DFT results

ZrSnPt3Se10 [P3m1], +0.8% biaxial strain in the (0001) plane by rVV10 => theoretical Eg 0.00 eV
La2CoSn [Pnma, orthorhombic] by PBEsol => E_f -0.48 eV per atom
Sc5OsPd4 [P4/mmm, tetragonal] by SevenNet-l3i5 (machine-learned potential) (remark: without LO-TO splitting) => highest optical phonon frequency at Γ 262 1/cm
Ti3Ni13 [P-6m2] by EAM (force field) => Voigt–Reuss–Hill shear modulus 60.80 GPa, E_VRH 160.5 GPa, single-crystal elastic constant C11 244.7 GPa, single-crystal elastic constant C12 122.9 GPa, single-crystal elastic constant C13 83.58 GPa, single-crystal elastic constant C33 266.0 GPa